Simulation summary

Task: estimate the PET-MAD, by classical dynamics result for Li7TaO6 (P1) (element: Li, temperature: 600, vacancies: 0).
Answer: log₁₀ D_tr of Li in the defect-free crystal at 600 K (uMLIP-MD, value or upper bound) -6.41 cm²/s, log₁₀ σ_ion of Li (value or upper limit, 600 K, perfect crystal, uMLIP-MD) -0.91 S/cm and E_a for Li diffusion (perfect crystal, uMLIP-MD) 0.41 eV